formula & space group & method & SC transition temperature (mu star = 0.10) [K] & SC transition temperature (mu star = 0.16) [K] \\
\hline
In$_2$LaPd$_4$Sr & No. 187 & DFT (r2SCAN) & 0.14 & 0.00 \\